Simulation summary

With an optimally tuned hybrid (PBE-based, with a spin-orbit correction), we obtain for β-germanium diselenide [P21/c] a calculated difference between the minimum direct gap and the fundamental gap with the optimally tuned hybrid functional of 0.00 eV.
With r²SCAN, we obtain for the (010) surface of Ca2ScSbO6 [P21/c] a surface energy of 1.5 J m⁻².
With r²SCAN, we obtain for cubic NbMo [Pm-3m] a K_0 of 226 GPa.
Calculations on CdBiSb [P1] with RPBE (remark: on (010)) yield an areal double-layer capacitance C_dl from DFT-RPBE of 15.5 μF/cm² and a potential of zero charge (RPBE) of -0.83 V.
Calculations on a (10-10)-oriented surface of MAX-phase Zr2InN with r2SCAN+rVV10 yield a surface energy of 1.7 J m⁻².
With r²SCAN, we obtain for monoclinic Ca2PtTiO6 [P21/c] a volume of 11 Å3/atom.
With r2SCAN+rVV10, we obtain for monoclinic Cd2Ge2As3P [C2] a magnetic moment per atom of 0.0 μB/atom.
With r2SCAN+rVV10, we obtain for orthorhombic Li5AlCl8 [Cmmm] a magnetic moment per atom of 0.0 μB/atom.
With r²SCAN, we obtain for alpha-PbO2-type magnesium fluoride a shear elastic modulus of 53 GPa and a Young's modulus of 136 GPa. Experimentally, MgF2 (P42/mnm) has a shear modulus of 53.9 GPa and a Young's modulus of 115 GPa.
Calculations on the (100) surface of Tl2MoOF5 [I4mm] with r2SCAN+rVV10 (remark: the crystal distorts in a learned potential) yield a depth of the conduction band minimum below the vacuum level in semilocal DFT of 3.86 eV and a semilocal ionization energy of 5.37 eV.
Calculations on rhombohedral zinc hexafluorosilicate [R-3] with r²SCAN yield a shear elastic modulus of 39 GPa and a Young's modulus of 88 GPa.
Calculations on an Ag interstitial (Ag_i) in monoclinic Ag2HgSiSe3S [Cm] with r2SCAN+rVV10, against HSE06's band edges yield a donor level below the CBM of 0.17 eV, an acceptor ionization energy of 1.05 eV and a distance of the deepest charge transition level from the closer band edge of 0.17 eV.
With r²SCAN, we obtain for a (011)-oriented surface of orthorhombic TiTaSi [Fddd] a surface energy of 2.4 J m⁻².
With r²SCAN, we obtain for Ti3Re2Cd [P4/mmm] a surface energy γ of the lowest-energy face in its most stable termination of 0.87 J m⁻² and a work function of the most stable termination of the lowest-energy surface of 3.87 eV.
With r2SCAN+rVV10, we obtain for the (021) surface of HfGaGe [Cmcm] a surface energy of 1.6 J m⁻².
Calculations on a (20-1)-oriented surface of monoclinic RbZr5S8 [C2/m] with the study of adsorption in HSE06 (starting from r2SCAN's structures) yield a ΔE_H* (HSE06) of 0.22 eV.
With r2SCAN+rVV10, we obtain for rhombohedral Zn2In2S5 [R3m] (orbitals: In S Zn) a calculated energy gap of a single layer in vacuum of 0.00 eV.
Calculations on a neutral Bi vacancy in CaBi4O9 [P2/c] with r²SCAN yield a total magnetic moment difference (cell with one vacancy minus perfect cell) of 1 μ_B.
With r2SCAN+rVV10, we obtain for a (110)-oriented surface of chalcopyrite BeGeAs2 (atoms: as cut) a semilocal ionization energy of 5.15 eV and a depth of the conduction band minimum below the vacuum level in semilocal DFT of 4.27 eV.
With r2SCAN+rVV10, we obtain for cubic dinitrogen tetroxide [Im-3] a D_calc of 1.50 g/cm³, an E_hull (compound itself excluded from the hull) of 41 meV per atom and an atomisation energy per atom of 3.69 eV/atom. Experiment gives N2O4 (solid, Im-3) a density of 1.979 g/cm³ (78 K).
With the study of a defect (r2SCAN, against HSE06's band edges, with one trapped carrier's self-interaction removed), we obtain for a substitutional Na impurity at the Sr site (Na_Sr) in monoclinic strontium dialuminate [C2/c] a ΔH_f of the defect at E_F = E_VBM + E_g/2 in its most favorable growth limit of 0.39 eV.
Calculations on Mg on Bi's site in Bi14O20(SO4) [Cm] with the study of a defect in DD-RSH-CAM (on r2SCAN's structures) yield a donor level below the CBM (DD-RSH-CAM) of 3.27 eV, a defect acceptor ionization energy E_A − E_V from DD-RSH-CAM of 1.40 eV and a distance of the deepest charge transition level from the closer band edge, calculated with DD-RSH-CAM of 1.40 eV.
With HSE, we obtain for rhombohedral Cd2Ga2O5 [R3m] an electron Fermi-surface complexity factor calculated with the HSE06 hybrid functional of 1, an effective mass m* of electrons along the axis of smallest mass from the HSE06 hybrid functional of 0.23 m_0, an effective mass m* of electrons along the axis of largest mass from the HSE06 hybrid functional of 0.24 m_0, a smallest HSE06-calculated vertical energy difference between the electron band and the next band near the CB edge of 2.24 eV, an assured N_v*K* for electrons (HSE06) of 1 and an assured conduction-band density of states effective mass at the HSE06 level of 0.22 m_0.
Calculations on a (100)-oriented surface of cubic dititanium carbide with RPBE (remark: on (100), next to Ti) yield a RPBE dissociative adsorption energy of H2 (adjacent fragments) of -1.72 eV.
Calculations on Ag2SnTe2S [Cc] with r²SCAN yield a K_0 of 42 GPa.
Calculations on tetragonal Ag16BiGa7B8S32 [I-4] with HSE yield a volume of 19 Å3/atom.
Calculations on rhombohedral Ti2Nb2C3 [R-3m] with r²SCAN yield a ΔH_f of -0.7 eV/atom.
Calculations on monoclinic Y3SnSe2 [C2/c] with r2SCAN+rVV10 yield a D_calc of 5.81 g/cm³, an E_hull (compound itself excluded from the hull) of -5 meV per atom, an atomisation energy per atom of 5.36 eV/atom and a DOS(E_F) of 0.27 per eV per atom.
Calculations on orthorhombic Nd3S2Br5 [Pnma] with HSE (remark: 4f levels left out) yield a calculated minimum direct band gap of 3.93 eV.
Calculations on hexagonal Zr3Cu4Si2 [P-62m] with r²SCAN yield a K_0 of 150 GPa.
With r²SCAN, we obtain for PrPt2Zn4 [P42/mnm] (remark: 4f moments left out) a magnetic moment per atom of 0.0 μB/atom.
With r²SCAN, we obtain for trigonal Zr12(CN)C7PN3 [P3m1] (no spin) a ΔH_f of -1.1 eV/atom.